CdV7F16 (space group Immm) by r²SCAN+U => formation enthalpy -2.92 eV per atom
Zr21S8 (space group I4/m) by DFT (r2SCAN) => V/N 19.8 Å3/atom
Pt2Sb3Te (space group Pm) by r²SCAN+rVV10 => shear modulus 46 GPa, E-modulus 120 GPa
WSi2N4 (space group R3m) by r²SCAN+rVV10 => K_0 135 GPa
Y5ThO9 (space group C2/m) by DFT (r2SCAN) => V/N 14.2 Å3/atom
KNaUSiO6 (space group P42/m) by DFT (r2SCAN) => crystal density 4.89 g/cc, E_hull (compound itself excluded from the hull) 9 meV/atom, cohesive energy E_c 5.82 eV per atom
Sc18Sb4N17 (space group P-3m1) by r²SCAN+rVV10 => formation enthalpy -1.99 eV per atom
MgZnSiO4 (space group Pnma) by HSEsol => calculated direct band gap 5.25 eV, crystal density 4.20 g/cc, E_hull (compound itself excluded from the hull) 32 meV/atom
Fe2Pd5Pt2 (space group Cm) by DFT (r2SCAN) => K_0 195 GPa
ordered Hg0.25Cd0.5Zn0.25O (space group Pc) by hybrid DFT (HSE06) => calculated direct band gap 0.73 eV, bandgap calculated with spin–orbit coupling (SOC) 0.70 eV
CaMg7O8 (space group Fm-3m) by DFT (PBEsol) => crystal density 3.54 g/cc, E_hull (compound itself excluded from the hull) 53 meV/atom
GeB4O7 (space group Pmn21) by hybrid DFT (HSE06) => formation enthalpy -2.24 eV per atom